DFT results

upper-layer-shifted HfSSe/HfSe₂ bilayer, 1/6 of the long diagonal from AbC CaB, with HfSSe on top ordered Se-Hf-S from the bottom, bottom-up stacking notation with anions in capitals, lattice-matched by strain, the AbC AbC registry lies at 1/3 by r2SCAN+rVV10 (remark: not checked against measurements) → total energy relative to the AbC AbC-stacked bilayer 51.94 meV per unit cell, distance from the top atomic plane of the lower layer to the bottom atomic plane of the upper layer 3.484 angstrom, electrostatic potential step Δφ across the slab (vacuum above minus below) 72.1 mV
0°-aligned MgCl₂ bilayer with AbC-BcA stacking order, site letters run upward through the stack, cations lowercase and anions uppercase by LDA (remark: not checked against measurements) → total energy relative to the AbC AbC-stacked bilayer 0.07 meV per unit cell, distance from the top atomic plane of the lower layer to the bottom atomic plane of the upper layer 2.981 angstrom, rigid-layer shear mode frequency 20.1 cm⁻¹, out-of-plane rigid-layer mode frequency 43.8 cm⁻¹
0°-aligned MgI₂ bilayer with AbC-BcA stacking order, site letters run upward through the stack, cations lowercase and anions uppercase by r2SCAN+rVV10 (remark: not checked against measurements) → total energy relative to the AbC AbC-stacked bilayer 1.82 meV per unit cell
AbC/BcA-stacked PtSSe over SnS₂ (Se, Pt and S planes from the bottom up), stacking listed bottom to top, anions in uppercase, layers strained to a common in-plane lattice constant by HSE06-D3(BJ) on r2SCAN+rVV10 geometries (remark: not checked against measurements; sensitive to the layer spacing, which this method didn't relax) → total energy relative to the AbC AbC-stacked bilayer -3.67 meV per unit cell
bilayer of PtSSe (Se-Pt-S from the bottom) on PtSSe (S-Pt-Se from the bottom) in AbC BcA stacking, site letters run upward through the stack, cations lowercase and anions uppercase by r2SCAN+rVV10 (remark: not checked against measurements) → total energy relative to the AbC AbC-stacked bilayer 0.45 meV per unit cell, distance from the top atomic plane of the lower layer to the bottom atomic plane of the upper layer 3.211 angstrom, rigid-layer shear mode frequency 13.5 cm⁻¹, out-of-plane rigid-layer mode frequency 26.5 cm⁻¹